HfSi₂ (No. 63), single Hf self-diffusion hop by the vacancy mechanism, jump vector (0, 0, -1) in fractional coordinates, jump length 3.64 Å by RPBE (remark: not checked against measurements; another atom leaves its site on the way) → activation barrier for the jump 5.06 eV
Ru (No. 194), single Ru self-diffusion hop by the vacancy mechanism, jump vector (1, 1, 0) in fractional coordinates, jump length 2.7 Å by GGA-PBEsol (remark: not checked against measurements) → activation barrier for the jump 2.44 eV
TaSi₂ (No. 180), single Si self-diffusion hop by the vacancy mechanism, jump vector (0.32, -0.37, 0) in fractional coordinates, jump length 2.83 Å by GGA-PBEsol (remark: not checked against measurements) → activation barrier for the jump 0.54 eV
Mo (No. 229), Ti solute–vacancy exchange jump into a neighboring Mo site, jump vector (0.5, 0.5, 0.5) in fractional coordinates, jump length 2.73 Å by r²SCAN (remark: not checked against measurements) → activation barrier for the jump 1.23 eV
Ag (No. 225), Cr solute–vacancy exchange jump into a neighboring Ag site, jump vector (0, 0.5, 0.5) in fractional coordinates, jump length 2.9 Å by RPBE (remark: not checked against measurements) → activation barrier for the jump 0.58 eV
Ta (Im-3m), jump of one host Ta atom into a neighboring Ta vacancy, 2.86 Å jump with fractional vector 0.5, 0.5, 0.5 by r²SCAN (remark: not checked against measurements) → activation barrier for the jump 0.81 eV
Au (Fm-3m), jump of one solute V atom into a neighboring Au vacancy, 2.92 Å jump with fractional vector 0, 0.5, 0.5 by r²SCAN (remark: not checked against measurements; sensitive to the k-points; not relaxed in its magnetic state) → activation barrier for the jump 0.72 eV
Ir (No. 225), Cr solute–vacancy exchange jump into a neighboring Ir site, jump vector (0, 0.5, 0.5) in fractional coordinates, jump length 2.72 Å by r²SCAN (remark: not checked against measurements) → activation barrier for the jump 1.56 eV